formula & space group & case & functional & result \\
\hline
L12 Fe$_{3}$Ge & - & Zn replacing Ge, 12.5% Zn & PBEsol+DMFT & largest persistent d-electron local moment in the paramagnet 1.785 μ_B; maximum short-time (τ = 0) d-shell moment 2.323 μ_B \\
NbAu4 & I4/m & (100) surface, 9.6 Å film & PBEsol+DMFT & largest persistent d-electron local moment in the paramagnet 0.650 μ_B; maximum short-time (τ = 0) d-shell moment 1.925 μ_B; mass enhancement m*/m 1.287 \\
VPt$_{8}$ & - & (110) surface slab, about 12 Å thick, with Au for the outermost Pt & PBEsol+DMFT & largest persistent d-electron local moment in the paramagnet 0.610 μ_B; maximum short-time (τ = 0) d-shell moment 1.954 μ_B; mass enhancement m*/m 1.172 \\
HfZr3V3N7 & R3m & - & PBEsol+DMFT & largest persistent d-electron local moment in the paramagnet 1.825 μ_B; maximum short-time (τ = 0) d-shell moment 2.369 μ_B \\